GaAlBiSb (Cc) (+1.5% shear strain between [001] and [010]) was studied in DFT-HSE06, where its calculated band gap equals 0.38 eV.

Within DFT-PBEsol, Ir3Mn3Mo3Si2Ge (Imm2, no. 44) is found to have a bulk modulus of 260 GPa.

Within DFT-PBEsol, V3Ta2C2N3 (P-6m2, no. 187) is found to have a density of states within about 0.2 eV of the Fermi level of 0.510 states/eV per atom, a shear modulus (Hill average) of 198.7 GPa, a Young's modulus (Hill average) of 495.7 GPa, an elastic constant C11 of 570.6 GPa, an elastic constant C12 of 215.3 GPa and an elastic constant C13 of 135.8 GPa.

Within PET-MAD-S 1.6+D3(BJ) (machine-learned potential), cadmium mercury zinc selenide (CdHgZn2Se4) (R3m, no. 160) is found to have a lowest optical phonon at the zone centre (negative if imaginary) of 21.86 cm⁻¹, a mean lattice thermal conductivity at 300 K of 1.061 W/(m K), a lattice thermal conductivity across the c axis at 300 K of 1.418 W/(m K), a lattice thermal conductivity along the c axis at 300 K of 0.348 W/(m K) and a mean lattice thermal conductivity at 300 K with a single isotope of each element of 1.085 W/(m K).

Within DFT-r2SCAN, PbSn2SiO8 (Cmm2, no. 35) (keeping the Sn2GeSiO8 lattice) is found to have a mean distance to the nearest neighbour of 1.848 Å and a mean distance from the Pb site to its 6 nearest neighbours of 2.067 Å.

intermetallic HfNbRh6 (P4/mmm, no. 123) was studied in DFT-PBEsol, where its volume equals 14.5 Å³ per atom.

Li3PTeSe3 (Cm) (-0.75% biaxial strain in the (100) plane) was studied in DFT-r2SCAN, where its energy relative to the unstrained cell equals 0.519 meV/atom and its mean in-plane stress, positive in tension equals -0.433 GPa.

CoBr3 (cobalt tribromide) (C2/m, no. 12) was studied in r2SCAN+rVV10, where its calculated smallest direct gap equals 1.425 eV.

CuHg2BS4 (I-4) was studied in PET-OMat-S (machine-learned potential) (remark: without LO-TO splitting), where its highest zone-center phonon equals 586 cm⁻¹.

barium yttrium copper selenide (BaYCuSe3) (Cmcm, no. 63) was studied in DFT (LDA) (remark: doubtful: it includes the strain energy of another functional's geometry), where its formation energy equals -1.61 eV per atom.

Within WC, SbInF6 (R-3, no. 148) is found to have a volume of 15.8 Å³ per atom.

B1 rubidium hydride was studied in DFT-PBEsol, where its Poisson's ratio (Hill average) equals 0.205, its longitudinal speed of sound in a polycrystal equals 2.985 km/s, its transverse speed of sound in a polycrystal equals 1.817 km/s and its elastic Debye temperature equals 201.7 K.

Within DFT-PBEsol, TiZrBSe (P-6m2, no. 187) is found to have a phonon-limited resistivity at 300 K of 33.6 μΩ cm.

Within optB88-vdW, ZrMgSiO5 (Cc, no. 9) is found to have a calculated smallest direct gap of 4.408 eV.

Within MACE-MPA-0 (machine-learned potential), Co2Pt2NiAl (P4mm) is found to have a bulk modulus of 194 GPa.

Within DFT-HSE06, Tl2K2Rb3CsTe4 (Pm, no. 6) (remark: without LO-TO splitting) is found to have a highest zone-center phonon of 122 cm⁻¹.